First-principles data

1. Ag3 Cr1 S4 [I-42m, tetragonal], neutral Ag-site vacancy (site 1 of 2), 32-atom cell: r²SCAN N(E) within ~0.4 eV of EF 0.378 states/eV per atom, spin polarisation of the electronic states near the Fermi level 66.31 %, net magnetic moment of the simulation cell (spin only) 3.009 μ_B, highest spin moment of any atom 1.573 μ_B
2. Cu2 Ge1 Hg1 Se2 Te2 [C2, monoclinic], Cd dopant on a Hg site, 1 in 4: vdW-DF3-opt2 N(E) within ~0.4 eV of EF 0.160 states/eV per atom